{"formula": "V3Rh", "sg": "Pm-3n", "xc": "DFT-r2SCAN", "ħω_max [meV]": 42}
{"formula": "monoclinic Gd5Ru2O12", "sg": "C2/m", "xc": "DFT-r2SCAN", "average linear thermal expansion coefficient at 1000 K [10⁻⁶/K]": 8.0, "average linear thermal expansion coefficient at 1300 K [10⁻⁶/K]": 8.1}
{"formula": "LaSeF", "sg": "P-6m2", "case": "at 300 K", "xc": "DFT-r2SCAN", "lattice thermal conductivity κ_L in the a direction [W/m-K]": 7.5, "lattice thermal conductivity along the b axis [W/m-K]": 7.5, "κ_L along c [W/m-K]": 6.8}
{"formula": "hexagonal Sr4Ta2O9", "sg": "P63/m", "xc": "DFT-HSE06", "high-frequency dielectric constant ε_∞": 3.29, "refractive index": 1.81, "double refraction": 0.096, "reflectance R (hν < E_g)": 0.084, "electronic part of the polarisability (α_el) [Å³ per formula unit]": 24.3}
{"formula": "wolframite-type ScNbO4", "sg": "P2/c", "case": "conduction electrons", "xc": "HSE06+SOC", "900 K Seebeck coefficient when doped to 1e+18 carriers per cubic centimeter [uV/K]": -836, "900 K Seebeck coefficient when doped to 1e+19 carriers per cubic centimeter [uV/K]": -638, "900 K Seebeck coefficient when doped to 1e+20 carriers per cubic centimeter [uV/K]": -440, "900 K Seebeck coefficient when doped to 1e+21 carriers per cubic centimeter [uV/K]": -247}
{"formula": "trigonal La6MnGe2S14", "sg": "P3", "case": "at 600 K", "xc": "DFT-r2SCAN", "median heat-carrier MFP [nm]": 30, "median v_g of heat-carrying phonons [km s⁻¹]": 2.5, "median phonon scattering time for heat-carrying modes [ps]": 7.2}
{"formula": "ilmenite-type MgSnO3", "sg": "R-3", "case": "at 300 K", "xc": "DFT-r2SCAN", "grain-interior phonon thermal conductivity parallel to a at 100 nm grain size [W/m-K]": 7.5, "b-axis κ_ph within one 100 nm crystallite [W/m-K]": 7.5, "intragranular κ_lat along the c axis (grain size 100 nm) [W/m-K]": 6.2}
{"formula": "BaSiB2Se6", "sg": "P1", "xc": "DFT-r2SCAN", "powder d_eff [pm/V]": 18.9, "largest second-harmonic generation d coefficient for all-parallel polarisations [pm/V]": 30.0, "Miller's ratio [pm/V]": 0.124}
{"formula": "orthorhombic LaTaON2", "sg": "Fmmm", "xc": "DFT-r2SCAN", "per cent change in a-axis length for a unit-cell volume change of 1 per cent": 0.38, "Δb/b (%) per 1% ΔV/V": 0.38, "per cent change in c-axis length for a unit-cell volume change of 1 per cent": 0.24}
{"formula": "HgGa4Sb4Te", "sg": "R3m", "case": "electrons", "xc": "r²SCAN+SOC", "remark": "The undoped crystal's own electrons and holes change the coefficient by 10 μV/K or more up to 10¹⁸ per cm³ at 600 K and up to 10¹⁹ at 900 K, and the second set's often at heavier doping and lower temperature too. Those values hang on the gap, and on giving electrons and holes the same relaxation time. r2SCAN usually makes a gap too narrow. HSE06 gives these bands a gap of 0.34 eV", "highest power factor normalised by the relaxation time at 300 K [×10¹⁰ W/(m K² s)]": 9.8, "highest power factor normalised by the relaxation time at 600 K [×10¹⁰ W/(m K² s)]": 32, "highest power factor normalised by the relaxation time at 900 K [×10¹⁰ W/(m K² s)]": 59}
{"formula": "tetragonal CuBO2", "sg": "I-42d", "case": "conduction electrons", "xc": "r²SCAN+SOC", "remark": "The undoped crystal's own electrons and holes change the coefficient by 10 μV/K or more up to 10¹⁸ per cm³ at 900 K, and the second set's often at heavier doping and lower temperature too. Those values hang on the gap, and on giving electrons and holes the same relaxation time. r2SCAN usually makes a gap too narrow. HSE06 gives these bands a gap of 2.85 eV", "600 K Seebeck coefficient when doped to 1e+18 carriers per cubic centimeter [uV/K]": -503, "600 K Seebeck coefficient when doped to 1e+19 carriers per cubic centimeter [uV/K]": -307, "600 K Seebeck coefficient when doped to 1e+20 carriers per cubic centimeter [uV/K]": -131}
{"formula": "tetragonal NaAuF4", "sg": "I4/mcm", "case": "conduction electrons", "xc": "HSE06+SOC", "900 K Seebeck coefficient when doped to 1e+18 carriers per cubic centimeter [uV/K]": -837, "900 K Seebeck coefficient when doped to 1e+19 carriers per cubic centimeter [uV/K]": -638, "900 K Seebeck coefficient when doped to 1e+20 carriers per cubic centimeter [uV/K]": -440, "900 K Seebeck coefficient when doped to 1e+21 carriers per cubic centimeter [uV/K]": -241}